Task: estimate the r2SCAN+U result for Cu1 Mg1 O8 S2 [P21/c, No. 14].
Answer: bulk modulus B_0 68 GPa

Q: What does r2SCAN+rVV10 give for Ag2 Mg1 Se4 Si1 [I-4, No. 82]?
A: The r2SCAN-BTE phonon thermal conductivity at 300 K, maximised over all directions is 0.46 W/mK.